Calculated properties

Ga$_{3}$AlMn$_{4}$Ir$_{4}$Fe$_{4}$ (space group P$\bar{4}$3m) was studied in GGA-PBEsol, where its formation energy equals -0.19 eV per atom.

Sn$_{2}$Ge$_{5}$Se$_{5}$Te$_{2}$ (space group Imm2) was studied in GGA-PBEsol, where its formation energy equals -0.22 eV per atom.

Within HSE, a 2D sheet of Nb$_{2}$NiS$_{6}$ (space group C2/m) (1L nanosheet) (remark: doubtful: it includes the strain energy of another functional's geometry) is found to have a formation energy of -0.96 eV per atom.

Within r2SCAN-L, Al$_{4}$Cu$_{4}$WTa$_{3}$ (space group Cm) (remark: doubtful: it includes the strain energy of another functional's geometry) is found to have a formation energy of -0.25 eV per atom.

Nb2RuTe4 (space group C2/m) was studied in GGA-PBEsol, where its formation energy equals -0.35 eV per atom.

beta1-UK$_{2}$F$_{6}$ was studied in GGA-PBEsol, where its formation energy equals -3.26 eV per atom.

GaAl$_{3}$La$_{4}$O$_{12}$ (space group P$\bar{1}$) was studied in MACE-MPA-0 (machine-learned potential), where its formation energy equals -3.30 eV per atom.

A 2D sheet of Pt$_{2}$SnTiSe$_{8}$ (space group Cm) (1L nanosheet) was studied in mBEEF (remark: doubtful: it includes the strain energy of another functional's geometry), where its formation energy equals -0.56 eV per atom.

Within optB86b-vdW, CdLiAgSiS$_{4}$ (space group I$\bar{4}$) is found to have a formation energy of -0.81 eV per atom.

Within PET-MAD-S 1.6 (machine-learned potential), Bi$_{2}$CdK$_{4}$ (space group R$\bar{3}$m) is found to have a formation energy of -0.51 eV per atom.

Within TM, NiHfSi$_{2}$ (space group P4/nmm) (remark: doubtful: it includes the strain energy of another functional's geometry) is found to have a formation energy of -0.74 eV per atom.

Within r²SCAN, NbHfVC$_{3}$ (space group P3m1) is found to have a formation energy of -0.76 eV per atom.

Within r2SCAN+SOC, Ca4Ag3PdZn2 (space group C2) (remark: doubtful: it includes the strain energy of another functional's geometry) is found to have a formation energy of -0.39 eV per atom.

Al$_{12}$RhIr$_{3}$ (space group Imm2) was studied in r²SCAN, where its formation energy equals -0.75 eV per atom.

ZnCaSrS$_{3}$ (space group Cmcm) was studied in r²SCAN, where its formation energy equals -1.91 eV per atom.

Within PET-OMat-S (machine-learned potential), Bi$_{2}$NiTi$_{4}$ (space group I4/mcm) is found to have a formation energy of -0.28 eV per atom.

HfZn$_{2}$GeO$_{6}$ (space group R3) was studied in SevenNet-0 (machine-learned potential), where its formation energy equals -2.08 eV per atom.

LiBa2AgP2 (space group P-6m2) was studied in r2SCAN+D3(BJ)-ATM+SOC (remark: doubtful: it includes the strain energy of another functional's geometry), where its formation energy equals -1.01 eV per atom.

Within GGA-PBEsol, orthorhombic InAgS$_{2}$ is found to have a formation energy of -0.43 eV per atom.

Within PET-MAD-S 1.6 (machine-learned potential), PtPdTa$_{8}$ (space group P$\bar{1}$) is found to have a formation energy of -0.18 eV per atom.

Within optB86b-vdW, PtW$_{3}$ (space group Pm$\bar{3}$n) (remark: doubtful: it includes the strain energy of another functional's geometry) is found to have a formation energy of 0.00 eV per atom.

Cs3Ag2Cl3I2 (space group I4/mmm) was studied in r²SCAN, where its formation energy equals -1.45 eV per atom.

Within HSE, BiIn$_{5}$Mg$_{2}$ (space group Pbam) (remark: doubtful: it includes the strain energy of another functional's geometry) is found to have a formation energy of -0.04 eV per atom.

Within r²SCAN, NiPd$_{2}$Te$_{6}$ (space group C2/m) is found to have a formation energy of -0.27 eV per atom.

Al$_{8}$GaScN$_{10}$ (space group C2/m) was studied in r2SCAN+rVV10 (remark: doubtful: it includes the strain energy of another functional's geometry), where its formation energy equals -1.48 eV per atom.

Within r²SCAN, Sc3CoIn3Ge2 (space group P-62m) is found to have a formation energy of -0.54 eV per atom.

InCuAuPt (space group I$\bar{4}$m2) was studied in PET-OMat-S (machine-learned potential), where its formation energy equals -0.22 eV per atom.

Within mBEEF, ZrNi2Si2 (space group I4/mmm) (remark: doubtful: it includes the strain energy of another functional's geometry) is found to have a formation energy of -0.81 eV per atom.

Within optB88-vdW, Ni$_{5}$Ir (space group Amm2) (remark: doubtful: it includes the strain energy of another functional's geometry) is found to have a formation energy of 0.05 eV per atom.

Within HSE, Ta$_{4}$SrO$_{11}$ (space group P6$_{3}$22) is found to have a formation energy of -3.09 eV per atom.

Within GGA-PBEsol, Pt8Cu (space group I4/mmm) is found to have a formation energy of -0.05 eV per atom.

Within vdW-DF, AlB$_{3}$P$_{2}$As$_{2}$ (space group P3m1) (remark: doubtful: it includes the strain energy of another functional's geometry) is found to have a formation energy of -0.07 eV per atom.